With LAK on r2SCAN geometries, we obtain for an O atom (bonded to 1 In, 1 Ga and 1 Zn; to 1 In, 1 Ga and 2 Zn without the defect; 2.86 Å from the defect) at an O vacancy (charge 0; the missing O was bonded to 1 In and 2 Zn; nearest metals Zn at 1.4 Å, In at 1.7 Å, Zn at 1.8 Å, In at 3.2 Å and Zn at 3.5 Å) in InGaZnO4 (amorphous, quench rate = 270 K/ps) (remark: such values missed their lab check; a learned potential made the glass; the structure isn't a minimum in HSE06; the sign means little, as η is near 1) a quadrupole coupling C_Q of ¹⁷O of -4.82 MHz.